{"compound": "Ba5Sb4", "space_group": "No. 64", "method": "r²SCAN+rVV10", "density [g/cm³]": 5.32, "energy above competing phases [meV/atom]": -38, "cohesive energy [eV/atom]": 3.79, "measured": "Ba5Sb4 (Gd5Si4 type, Pnma): density = 5.37 g/cm³ (X-ray density, X-ray diffraction)"}
{"compound": "HgSiSe3", "space_group": "No. 136", "method": "r²SCAN+rVV10", "density [g/cm³]": 5.54, "energy above competing phases [meV/atom]": 30, "cohesive energy [eV/atom]": 3.11}
{"compound": "BiAlTe3", "space_group": "No. 186", "method": "r²SCAN+D4", "density [g/cm³]": 5.93, "energy above competing phases [meV/atom]": 57}
{"compound": "NaYSnF6", "space_group": "No. 143", "method": "r²SCAN", "density [g/cm³]": 4.82, "cohesive energy [eV/atom]": 4.95}
{"compound": "ordered Ga0.5Al0.5N", "space_group": "No. 156", "method": "r²SCAN+rVV10", "density [g/cm³]": 4.77, "energy above competing phases [meV/atom]": 8, "cohesive energy [eV/atom]": 5.28}
{"compound": "LiO2", "space_group": "C2/m", "method": "optB86b-vdW", "density [g/cm³]": 1.94, "energy above competing phases [meV/atom]": 144}
{"compound": "ScIBr", "space_group": "P-1", "method": "r²SCAN+rVV10", "density [g/cm³]": 4.59, "cohesive energy [eV/atom]": 3.91}
{"compound": "NbSeS", "space_group": "No. 8", "method": "r²SCAN", "density [g/cm³]": 5.18, "energy above competing phases [meV/atom]": 40, "cohesive energy [eV/atom]": 5.04, "states at Fermi level [per eV per atom]": 0.37}
{"compound": "NbO-type MoN", "method": "r²SCAN", "density [g/cm³]": 7.98, "cohesive energy [eV/atom]": 5.65, "states at Fermi level [per eV per atom]": 0.384, "measured": "MoN (hexagonal): density = 9.2 g/cm³ (298 K)"}
{"compound": "(HF)3(NF3)", "space_group": "No. 4", "method": "r²SCAN+rVV10", "density [g/cm³]": 2.02, "energy above competing phases [meV/atom]": 11, "cohesive energy [eV/atom]": 2.94}
{"compound": "La2Cd3Sn3O12", "space_group": "No. 2", "method": "r²SCAN", "density [g/cm³]": 7.26, "energy above competing phases [meV/atom]": 65, "cohesive energy [eV/atom]": 4.90}
{"compound": "α-HgI2", "method": "r²SCAN+rVV10", "density [g/cm³]": 6.25, "energy above competing phases [meV/atom]": -67, "cohesive energy [eV/atom]": 1.54, "measured": "density = 6360 kg/m³ (298 K), cohesive energy = 91.1 kcal/mol (298 K)"}